Calculations on orthorhombic InAl4As4Sb (No. 44) with r2SCAN yield a m_h* (harmonic average over directions) of 0.241 mₑ, a VRH shear modulus G of 38.40 GPa, a Hill Young's modulus E_H of 96.95 GPa, a polycrystalline Poisson's ratio ν (Hill average) of 0.262 and a calculated Vickers hardness (empirical relation) of 5.799 GPa.
With HISS, we obtain for rhombohedral lead germanide PbGe3 (No. 160) a calculated electronic band gap of 0.00 eV.